First-principles data

[r2SCAN] amorphous InGaZnO4 (cooled at 270 K/ps), O atom (bonded to 1 In and 2 Ga; to 2 In and 2 Ga without the defect; 3.10 Å from the defect) at an O vacancy (charge 0; the missing O was bonded to 2 In and 1 Ga; nearest metals In at 1.7 Å, In at 1.8 Å, Ga at 2.4 Å, Ga at 3.5 Å and In at 3.7 Å) (remark: such values missed their lab check; a learned potential made the glass; includes a lasting rearrangement of the glass): nuclear quadrupole coupling constant C_Q of ¹⁷O = 2.97 MHz, quadrupole asymmetry parameter η = 0.70
[r2SCAN] interstitial H near the interface of amorphous Al2O3 on amorphous In3GaZn2O8, 0.5 Å into the amorphous In3GaZn2O8 from interface 1, bonded to 1 O at charge +1, bonded to 1 In + 1 Zn at charge -1, Fermi level at the VBM of amorphous In3GaZn2O8, against H2 molecules (remark: one site in one model; its depth differs with its charge; not checked against measurements): defect formation energy E_f for q = +1 = -1.84 eV
[PBEsol + Landauer transport] the CsCl-type NiAl(110) / about 10 Å of melt-quenched Ti2ON / CsCl-type NiAl(110) junction, the lowest in energy of 3 small samples, listed from the bottom up, close-packed rows parallel (remark: the same calculation in r2SCAN missed its lab check on sharp joins of pure metals; a learned potential made the glass; its magnetic state is unsure): spin-up resistance-area product = 7.96 fΩ m², specific resistance, ↓ spin channel only = 7.96 fΩ m²
[r2SCAN] alpha-quartz SiO2, Sn–Mg complex (Sn_Si–Mg_Si), q = -2: net Bader charge of one silicon atom located 4.7 Å from the centre of the defect = 3.22 e, net Bader charge of one oxygen atom located 4.9 Å from the centre of the defect = -1.62 e
[r²SCAN + Boltzmann transport with a constant relaxation time] B2 LiTl, cell and coordinates from the r²SCAN meta-GGA (remark: this method missed its lab check on Hall coefficients for a constant mean free path): ordinary Hall coefficient for ω_cτ ≪ 1 at 295 K (R_H < 0 for electrons) = -0.018 ×10⁻¹⁰ m³/C
[PW6B95-D3(BJ)//ωB97X-D3(BJ)] product complex of the gas-phase ligand exchange WF6 + Al(N(CH3)2)3 → W(N(CH3)2)F5 + Al(N(CH3)2)2F, spin singlet (remark: not checked against measurements): ΔH_298 with respect to the isolated reactants = -165.0 kJ mol⁻¹
[PBEsol on r²SCAN+rVV10 geometries] F_O substitutional defect at the 180° DW on (100) in tetragonal PbTiO3, film lattice parameters a and b pinned to SrTiO3, defect charge +1, on site (0, 0.5, 0.5) of the non-polar prototype cell, one defect in every 65 Å² of wall plane (remark: not checked against measurements; uncorrected for its images' field, which can attract the wall): defect-to-DW binding energy (positive means attraction) = 0.078 eV, absolute energy difference between the two domains = 0.000 eV
[ωB97M-V/SMD//B3LYP-D4] Si-O scission intermediate (SiO2 model cluster: Si(OH)3-OSi(OH)3, etchant: F⁻, solvent: water), 1 further explicit water, etchant at 1 mol/L, associative path; at this point: adduct: WBI of the Si–O bond to the leaving group = 0.55, intrinsic atomic orbital (IAO) charge on the Si center = 1.91 e, leaving O atom charge (IAO) = -1.05 e, Wiberg bond order (WBO) of the new silicon–fluorine bond = 0.47
[HSE06 ΔSCF on r²SCAN geometries] c-Si, Te–As complex (Te_Si–As_Si), charge +1, atom: Si with 3 Si at 2.33 to 2.35 Å and 1 Te at 2.59 Å, 2.6 Å from the defect (remark: such values missed their lab check; one k-point can split like atoms by about 0.3 eV; the frozen core may make Si's shifts 10 to 20% too large): ΔBE(Si 2p) vs. defect-free bulk = 0.85 eV
[HSE06 ΔSCF on r²SCAN+rVV10 geometries] AlN(0001) with 0.75 ML OH and 0.25 ML H2O together capping every top Al atom, surface N atom (bonded to 4 Al; 2.4 Å below the surface's top heavy atom; one of 12 alike) (remark: its lab check passed, but had no case like this; the slab has an unscreened polarization field; the surface is metastable, as it has a lower form): vacuum-referenced N 1s core-level binding energy calibrated against one experimental peak = 401.73 eV
[r2SCAN] amorphous In-Ga-Zn oxide (In:Ga:Zn = 1:2:1), O atom (bonded to 1 In and 2 Ga; 3.50 Å from the defect) at interstitial H (charge -1; as a hydroxyl; nearest metals In at 2.5 Å, In at 2.6 Å, In at 2.6 Å, Ga at 2.9 Å and In at 3.0 Å) (remark: such values missed their lab check; a learned potential made the glass; it may ionize in a larger cell; metals trap two of the electrons, and in HSE06 such forms are almost never as stable as charge +1; includes a lasting rearrangement of the glass): nuclear quadrupole coupling constant C_Q of ¹⁷O = 5.83 MHz, quadrupole asymmetry parameter η = 0.11
[r²SCAN+rVV10] fluorinated β-Ga2O3(010), with 2.9 terminal F and 8.7 bridging F per nm², etch step HF(g) → F (on 1 Ga) + H (on 1 O) (HF splitting its H-F bond, starting over Ga and O), 1.37 nm² cell (remark: the surface is metastable, as it has a lower form; charges from the smooth valence density): total Bader charge of the gas-derived atoms at the transition state = -0.05 e, net charge of the gas-derived atoms from Bader analysis of the adsorbed product state = -0.06 e
[RPBE + transition-state theory with r²SCAN vibrations] Al vacancy on Al-terminated D023 Al3Zr(112), without reconstruction, thermodynamically most stable termination (remark: the same calculation in r2SCAN missed its lab check on pure metals' adatoms): lg D_defect (D in cm²/s, 300 °C, along [-110]) = -6.9, log10 of the surface mass-transport diffusivity δD (cm³/s) at 100 °C along [-110], stoichiometric crystal = -33.1, log10 of the surface mass-transport diffusivity δD (cm³/s) at 300 °C along [-110], stoichiometric crystal = -24.8, log10 of the surface mass-transport diffusivity δD (cm³/s) at 400 °C along [-110], stoichiometric crystal = -22.5
[r2SCAN] amorphous phase of In-Ga-Zn-O with 1:3:2 cation stoichiometry, O atom (bonded to 2 Ga and 1 Zn; 2.88 Å from the defect) at interstitial H (charge -1; as H on metal; nearest metals Zn at 1.6 Å, In at 2.1 Å, Ga at 2.4 Å, Ga at 3.1 Å and Ga at 3.2 Å) (remark: such values missed their lab check; a learned potential made the glass; usually not the lowest form at this charge; includes a lasting rearrangement of the glass): nuclear quadrupole coupling constant C_Q of ¹⁷O = 5.23 MHz, quadrupole asymmetry parameter η = 0.66
[HSE06 on r²SCAN+rVV10 geometries] α-PbO2-type TiO2 supercell of 12 formula units with 4 Ti replaced by Mg and another 8 by Ta, most stable ordering identified (P-1), optimized at zero stress (remark: not checked against measurements; the α-PbO2-type cell's phonons weren't tested): calculated band gap = 5.0 eV
[r2SCAN] CoSi (P213), free-standing 1.27 nm thick (111) film, 20 atomic layers, unlike faces with the top one Co-terminated and cut 0.71 Å above the next Si layer, 300 K, current along [10-1], by projection on atomic spheres (remark: magnetic here, unlike the bulk, perhaps spuriously; functionals differ widely on its moments): G_layer/G_total (ballistic, layer 7 from the top, Co) = 12.1 %, G_layer/G_total (ballistic, layer 8 from the top, Si) = 0.2 %, G_layer/G_total (ballistic, layer 9 from the top, Co) = 2.7 %, G_layer/G_total (ballistic, layer 10 from the top, Si) = 0.6 %, G_layer/G_total (ballistic, layer 11 from the top, Co) = 12.7 %, G_layer/G_total (ballistic, layer 12 from the top, Si) = 0.4 %
[LDA] polar orthorhombic (Pca21) ZrO2 with Ge on 3.12% of the cation sites and uncompensated vacancies on 3.12% of the O sites, stress-free, one quasi-random Zr31GeO62 cell, single domain, axis 1 the long one and 3 along the polarization as counted from fluorite (remark: not checked against measurements): elastic constant C11 = 369 GPa, elastic constant C22 = 353 GPa, elastic constant C33 = 335 GPa, elastic constant C23 = 119 GPa, elastic constant C13 = 119 GPa, elastic constant C12 = 153 GPa
[RPBE//rev-vdW-DF2] reaction Ru(EtCp)2* + O* → Ru(cyclo[C(CHCH3)CHCHCHCH])(EtCp)* + OH* on Ru(0001) (remark: this method puts whole depositions too far uphill): energy change of the surface reaction, each species adsorbed on its own = -0.23 eV
[r²SCAN+rVV10] a single Ru adatom on Cu(111) with Ta in a quarter of its top layer (remark: this method missed its lab check on metal adatoms; the added element's arrangement is assumed; one such structure, met by chance): adsorption energy from the free atom, once it has entered or rearranged the surface = -6.566 eV
[ωB97M-V/SMD//B3LYP-D4 with 12 explicit outer waters plus a DLPNO-CCSD(T) correction found without them] binding of neutral C3H4O4 to [WO2(OH)2(H2O)2] in water yielding [WO2(C3H3O4)(OH)(H2O)] and 2 H2O, ligand, in any protonation state: malonate (remark: not checked against measurements, and ωB97M-V/SMD's mean absolute error on binding constants is 1.8 log units): logarithm of the equilibrium constant (log_10 K) at 25 °C = 1.3
[B2GP-PLYP-D3(BJ)//ωB97X-D3(BJ)] gas-phase dissociative ionization e⁻ + SnMe3Et → SnMe3⁺ + C2H5 + 2 e⁻ (remark: not checked against measurements): E_th (thermochemical, 0 K) = 9.05 eV
[B3LYP-D4/C-PCM] silicon nitride wet-etch step in which aqueous HF with HCl breaks the Si-N bond of the model cluster Si(OH)3-N(SiH3)2, 3 more waters included explicitly, 1 mol dm⁻³ etchant with its components already associated, proceeds associatively (remark: this method missed its lab check; ωB97M-V's Si-N barriers are far below those from measured etch rates): free energy rise between the two structures that determine the ωB97M-V barrier (25 °C) = 55.4 kJ mol⁻¹
[LC-ωPBE-D3(BJ)/SMD//B3LYP-D4] Ge-H cleavage reaction between the HF2⁻ anion and SiGe in aqueous media (cluster model: Ge(SiH3)2(OH)-H), 3 additional explicit water molecules, 1 M etchant, associative pathway, not the lowest path found (remark: this method missed its lab check; rough, as a constrained structure stands in for a saddle; ωB97M-V's barriers for Ge and SiGe are far above those from measured etch rates): overall free-energy barrier ΔG‡ (25 °C, largest climb from the reactants or any earlier minimum) = 121.4 kJ mol⁻¹
[scalar-relativistic PBE0] isolated system of one neutral sulfur atom and one neutral vanadium atom, energies in the center-of-mass system, classical scattering by the repulsive branch of the lowest state identified (remark: not checked against measurements): momentum transfer cross-section σ_mt at a collision energy of 100 eV = 3.11 Å², momentum transfer cross-section σ_mt at a collision energy of 300 eV = 1.87 Å², momentum transfer cross-section σ_mt at a collision energy of 1000 eV = 0.891 Å², momentum transfer cross-section σ_mt at a collision energy of 3000 eV = 0.398 Å²
[HSE06] 4H-SiC, O–vacancy complex (O_i–V_Si), 4H polytype, charge -1, spin 1/2, on the hexagonal site of Si, about Cs symmetry, nucleus: O with 2 C at 1.51 Å, part of the defect, 2.38 Å from the atom with the most spin: ¹⁷O principal hyperfine coupling constant (smallest in magnitude) = -87.8 MHz, oxygen-17 hyperfine interaction tensor eigenvalue with the middle absolute value = -89.8 MHz, ¹⁷O HFC principal value A_ii (greatest in magnitude) = -107 MHz, core-polarization contribution to the ¹⁷O isotropic hyperfine coupling constant = 3.37 MHz
[transition-state theory on rev-vdW-DF2//r²SCAN+rVV10] clean TiN (100) facet, reaction C6H18NSi2* + H2 → SiMe3(NHSiMe3) + H* at a full inhibitor layer of hexamethyldisilazane (bound by SiMe3(NHSiMe3) → Si2C6H18N* + ½ H2; 1.7 per nm²), surface cell area 1.78 nm², p = 10 Pa (remark: r2SCAN+rVV10 missed its lab check on layers' densities and losses): log10 of the net turnover frequency in s⁻¹ at 150 °C, neglecting competing reactions = -3.8, log10 of the net turnover frequency in s⁻¹ at 250 °C, neglecting competing reactions = -1.3, log10 of the net turnover frequency in s⁻¹ at 350 °C, neglecting competing reactions = -0.5, log10 of the net turnover frequency in s⁻¹ at 450 °C, neglecting competing reactions = 0.0
[r²SCAN+rVV10] gadolinium-doped Hf0.5Zr0.5O2 in the polar Pca2_1 phase, Gd on 6.25% of cation sites with compensating V_O on 1.56% of O sites, in-plane lattice fixed to the polar phase's (001) plane at -2% biaxial strain, most stable orientation of this phase, one Hf15Zr15Gd2O63 special quasirandom structure (remark: not checked against measurements): shortest axis of the pseudocubic unit cell = 4.957 Å, median of the three pseudocubic lattice parameters = 5.163 Å, longest pseudocubic lattice parameter = 5.290 Å
[r²SCAN ΔSCF on r²SCAN+rVV10 geometries] β-Si3N4(0001) with 6.0 F and 6.0 NH per nm², C atom (in C4H12HfO4; bonded to 3 H and O; C-O 1.39 Å; one of 3 alike) of reacted Hf(OMe)4 (turned into C4H12FHfO4 (with F from the slab, on Si)), coverage 0.67 per nm² (remark: its lab check passed, but had no case like this; other products may be lower): C 1s core-level binding energy (CLBE, from the surface's pre-adsorption vacuum level, aligned to one measured peak) = 291.37 eV
[LDA on r²SCAN+rVV10 geometries] free-standing (011) slab of polar orthorhombic (Pca21) Hf0.5Zr0.5O2 with 8 cation layers, c-axis polarization, alternating hafnium and zirconium planes, NH3 uptake of 3 per 37 Å² per side (remark: not checked against measurements; some molecules are loosely bound and turn easily; sensitive to the arrangement of H): E_vac(P+ face) − E_vac(P− face) = -0.78 eV
[r²SCAN + T-matrix and Boltzmann transport] zinc-blende BP (F-43m), interstitial Mg, charge +2, no free-carrier scattering, 1e20 defects/cm³ (remark: this method missed its lab check on dopants that give free carriers): lattice thermal conductivity at 300 K with a boundary scattering length of 20 nm = 25.1 W/m·K, lattice thermal conductivity at 300 K with a boundary scattering length of 100 nm = 57.3 W/m·K, lattice thermal conductivity at 300 K with a boundary scattering length of 1000 nm = 125 W/m·K
[r2SCAN] amorphous In-Ga-Zn oxide (In:Ga:Zn = 5:1:6), Zn atom (bonded to 4 O at 1.89 to 2.04 Å), defect-free, quenched sample 1 (remark: such values missed their lab check; a learned potential made the glass): electric quadrupole interaction constant C_Q(⁶⁷Zn) = -23.3 MHz, quadrupole asymmetry parameter η = 0.21
[harmonic transition-state theory on RPBE//rev-vdW-DF2] reaction SiCl* + H* → HCl* + Si* on Si-terminated tetragonal MoSi2(112) precovered with 14.5 O per nm², cell cross-section 1.24 nm^2 (remark: the surface itself rearranges; the layer rearranges into a higher form than its reference, and a lower one may exist; the layer has a lower arrangement that the search missed; the barrier may be too high, as the path starts above the reactants' lowest state; may include a further rebuilding of the surface): log10 of the forward rate constant in site⁻¹ s⁻¹ at 200 °C and unit coverages = -24.1, log10 of the forward rate constant in site⁻¹ s⁻¹ at 300 °C and unit coverages = -17.6, log10 of the forward rate constant in site⁻¹ s⁻¹ at 400 °C and unit coverages = -13.0, base-10 logarithm of the per-site reverse rate constant in s⁻¹ at 300 °C and unit coverages = 1.4